First-principles data

crystal	case	theory	remark	calculated energy band gap [eV]
rutile TiO2 with 2 Ti replaced by Al and 1 oxygen vacancy in a supercell of 16 formula units	one SQS supercell relaxed to zero stress, Cm symmetry	DD-PBE0 on r2SCAN+rVV10 geometries	not checked against measurements	3.3